{"compound": "diffusion of the pair of substitutional Zn and a vacancy on Si sites along the (110) twin boundary in MnP-type NiSi", "method": "RPBE", "remark": "not checked against measurements", "segregation energy from the same defect in bulk NiSi (negative if bound) [eV]": -0.86}